Calculated properties

Within HISS, VRh intermetallic (space group Cmmm) (+4.5% biaxial strain in the (100) plane) (remark: without LO-TO splitting) is found to have a highest zone-center phonon frequency of 353 cm⁻¹.

Sc4PAsBi2 (space group P2/m) (+1.8% shear strain between [010] and [001]) was studied in HSE06, where its density of states within about 0.2 eV of the Fermi level equals 0.151 states/eV per atom, its energy relative to the unstrained cell equals 1.129 meV/atom and its shear stress equals 0.877 GPa.

Within PBEsol, CaBePH (space group P3m1) is found to have an elastic Debye temperature of 686.2 K.

Sr2Zn3Ge (strontium zinc germanide) (space group R-3m) was studied in SevenNet-l3i5 (machine-learned potential) (remark: doubtful: it relaxed to a cell whose proportions differ from the given one's by over 8%), where its formation energy equals -0.31 eV per atom.

YHBr2 (space group P6_3/mmc) (+1.2% biaxial strain in the (0001) plane) was studied in HSE06+D3 (remark: without LO-TO splitting), where its highest zone-center phonon frequency equals 1078 cm⁻¹.

CrRh2Sn (space group I4/mmm) was studied in HSE03, where its calculated band gap equals 0.00 eV.

Within r²SCAN, BeHgZnSe3 (beryllium mercury zinc selenide) (space group Imm2) is found to have a lowest optical phonon at the zone centre (negative if imaginary) of 27.70 cm⁻¹, a mean lattice thermal conductivity at 300 K of 2.021 W/(m K) and a mean lattice thermal conductivity at 300 K with a single isotope of each element of 2.061 W/(m K).

Within r²SCAN, HgIn4As4Se (space group R3m) is found to have a lattice constant a of 4.328 Å, a lattice constant c of 53.12 Å, a density of 6.005 g/cm³ and a mean distance to the nearest neighbour of 2.623 Å.